r²SCAN+rVV10 gives the ligand transfer O* + Hacnac → O-H* + acnac* (acnac = 4-iminopent-2-en-2-olate), which hands acnac to a top Sn atom (originally bonded to 5 O) on clean rutile SnO2(110) surface (surface area of 1.29 nm² per cell) (remark: sensitive to the slab's thickness) an interatomic N-Sn distance in the activated complex (bond made by the reaction) of 2.28 Å, an interatomic H-O distance in the activated complex (bond made by the reaction) of 1.35 Å, a r(H-N) at the TS, bond broken of 1.21 Å and a lower bound on ν‡, the imaginary frequency at the saddle point of 939 cm⁻¹.